First-principles data

- La4RhTe3 (P2/c): r²SCAN+rVV10 formation energy per atom -1.54 eV/atom
- RbSiAsS4 (P21/m): r²SCAN+rVV10 formation energy per atom -0.78 eV/atom
- ZrV3S6 (P6322): r2SCAN formation energy per atom -1.28 eV/atom
- Ba2Cu2FeF11 (P32): r²SCAN+U formation energy per atom -2.98 eV/atom